Simulation summary

Q: What does PBEsol on r²SCAN+rVV10 geometries give for a free-standing (-111) film of 3 cation layers cut from monoclinic (P21/c) ZrO2 (with 4 × (O replaced by 2 F) on each face per 44 Å² cell) (remark: not checked against measurements)?
A: The surface energy per unit area (mean of both faces, relative to the crystal and free HF and H2O at 0 K) is -1.0 J m-2, the energy with respect to the bulk monoclinic (P21/c) phase and isolated HF and H2O molecules at 0 K is -473.5 meV per cation, the substitution energy per O replaced with 2 F, relative to the clean slab, with HF as reactant and H2O as by-product (negative if exothermic) is -1.461 eV and the absolute vacuum-level difference between the two surfaces is 0.00 eV.

Q: What does r²SCAN+rVV10 give for a freestanding Hf0.5Zr0.5O2 membrane with (111) faces and 2 cation layers, derived from the polar oIII polymorph (Pca2_1) (1 O²⁻ per 91 Å² in excess on the positive surface with an equal deficit on the negative surface, 1×2 cell, Hf and Zr occupying alternate planes, polar along c) (remark: not checked against measurements; it may have no barrier to the lower form; only metastable)?
A: The surface energy per unit area (mean of both faces) is 1.8 J m-2, the ΔE vs. bulk monoclinic (P21/c) is 1283.8 meV per cation, the energy change ΔE on adding charges to the faces of the bare film, per pair (negative if exothermic) is 2.586 eV, the energy relative to the most stable structure found for this film is 178 meV per cation, the vacuum level on the side the polarization points toward minus that on the opposite side is 0.41 eV and the ionization potential change ΔI compared with the bare slab (bulk valence band top to vacuum level, both faces averaged) is -0.09 eV.

Task: estimate the PBEsol on r²SCAN+rVV10 geometries result for an unsupported 6-cation-layer HfO2 (001) slab cleaved from the monoclinic P21/c phase (clean surface, 2×1 supercell) (remark: not checked against measurements).
Answer: surface energy per unit area (mean of both faces) 1.7 J m-2, ΔE vs. bulk monoclinic (P21/c) 466.0 meV per cation and absolute vacuum-level difference between the two surfaces 0.00 eV